Calculated properties

1. wurtzite Al0.67Sc0.33N(0001) capacitor with Ru(0001) electrodes under short-circuit boundary conditions, 8 cation planes thick, ordered alloy with zigzag chains of the rarer cation, hcp Ru strained to fit the film, abrupt single-domain model, with 1/3 N added for each outermost cation at its top interface, polarized toward the top interface: r²SCAN+rVV10 (remark: not checked against measurements) out-of-plane polarization in the film's middle as a share of the bulk's 102 %
2. a shorted capacitor of tetragonal (P4mm) PbZr0.5Ti0.5O3 (001) between Co-ended CoAl(001) electrodes, 17 cation planes thick, ending in PbO, ordered alloy, CsCl-type CoAl strained to fit the film, abrupt single-domain model: r²SCAN+rVV10 (remark: not checked against measurements) out-of-plane polarization in the film's middle as a share of the bulk's 95 %